Simulation summary

Q: What does r2SCAN give for hexagonal intermetallic EuPd2Al3 (P6/mmm, hexagonal) (remark: the magnetic order is undecided)?
A: The maximum local moment m_max is 6.76 μB, the Js is 0.76 T, the modulus of the electron spin polarization P(EF) is 45 % and the energy of the lowest non-ferromagnetic order relative to the ferromagnetic state is 1 meV per magnetic atom.

Task: estimate the r2SCAN result for the (01-18) surface plane of rhombohedral Zr3NbC2N2 (R-3m, rhombohedral).
Answer: workfunction 2.70 eV

Q: What does vdW-DF-cx give for trigonal BiInTe (bismuth indium telluride) (P-3m1, trigonal)?
A: The cell volume per atom is 35.4 Å^3/atom.

Q: What does r²SCAN+rVV10 give for La3AlO6 (Cmc21)?
A: The theoretical band gap is 4.68 eV.

Task: estimate the the study of a defect (r²SCAN, against HSE06's band edges) result for Cl_{i} in tetragonal LuBiO4 (lutetium bismuth oxide) (P4/nbm, tetragonal).
Answer: E_form (mid-gap Fermi level, growth conditions favoring the defect) 4.35 eV and formation energy of the interstitial with the Fermi level at midgap, referenced to the pure element 2.72 eV

Q: What does r²SCAN+rVV10 give for hexagonal intermetallic La3TiBi5 (P63/mcm, hexagonal)?
A: The incompressibility is 60 GPa.

Task: estimate the r2SCAN result for Ti3N2 (C2/m).
Answer: cell volume per atom 11.3 Å^3/atom

Q: What does r2SCAN give for tetragonal ordered ZnSe0.2S0.8 (I-4, tetragonal)?
A: The mass per unit volume is 4.40 g cm⁻³, the ΔE vs. competing phases is 4 meV atom⁻¹ and the E_coh is 3.12 eV per atom.

Task: estimate the PBEsol result for C16 Zr2Fe.
Answer: formation enthalpy -0.17 eV per atom

Task: estimate the r2SCAN result for orthorhombic Y3AlSe6 (yttrium aluminum selenide) (Cmc21, orthorhombic).
Answer: shear modulus 27 GPa and elastic modulus (E) 71 GPa

Q: What does G0W0@r²SCAN, before the exciton give for rhombohedral Bi6MoO12 (bismuth molybdenum oxide) (R-3, rhombohedral)?
A: The theoretical Eg (G0W0, no excitonic correction) is 2.75 eV.

Q: What does r²SCAN+rVV10 give for BaGaBi2 (I4/mmm)?
A: The cell volume per atom is 32.7 Å^3/atom.

Q: What does r2SCAN give for tetragonal CaCu6Si2 (calcium copper silicide) (P4/mmm, tetragonal)?
A: The formation enthalpy is -0.21 eV per atom.

Task: estimate the r2SCAN result for rhombohedral intermetallic TcCo2Ga4 (R-3m, rhombohedral).
Answer: mass per unit volume 8.56 g cm⁻³, ΔE vs. competing phases 80 meV atom⁻¹, E_coh 3.99 eV per atom and DOS at the Fermi level 0.40 per eV per atom

Task: estimate the r2SCAN result for triclinic Ba7Sr8YO2(O2)15 (P1, triclinic).
Answer: cell volume per atom 15.6 Å^3/atom

Q: What does DD-r²SCANH with spin-orbit coupling give for orthorhombic Na3Ca2BiO6 (sodium calcium bismuth oxide) (Fddd, orthorhombic)?
A: The theoretical band gap is 4.61 eV.

Q: What does r2SCAN give for monoclinic ordered Ba0.25Sr1.75MnGe2OS6 (Cm, monoclinic)?
A: The incompressibility is 45 GPa.

Task: estimate the r2SCAN result for orthorhombic HfMoSi (hafnium molybdenum silicide) (Pnma, orthorhombic).
Answer: shear modulus 113 GPa and elastic modulus (E) 285 GPa

Q: What does r2SCAN give for neutral v_{N} in orthorhombic Mg4TiN4 (magnesium titanium nitride) (Cmcm, orthorhombic) (N-rich limit)?
A: The formation energy E_f is 4.12 eV.

Task: estimate the r2SCAN result for orthorhombic intermetallic TbPt2Al (Pnma, orthorhombic).
Answer: incompressibility 112 GPa

Q: What does r2SCAN give for monoclinic Pd6CuSb (palladium copper antimonide) (C2/m, monoclinic)?
A: The formation enthalpy is -0.25 eV per atom.

Task: estimate the r2SCAN result for the (110) surface plane of tetragonal intermetallic Au2ZnAl (P4mm, tetragonal).
Answer: surface energy γ 0.73 J m-2

Task: estimate the HSE06 result for monoclinic ZrSi2O6 (C2/c, monoclinic).
Answer: formation enthalpy -3.12 eV per atom

Q: What does HSE06 give for trigonal ScSiO3 (P-31m, trigonal)?
A: The theoretical minimum vertical gap between the valence and conduction bands is 4.64 eV.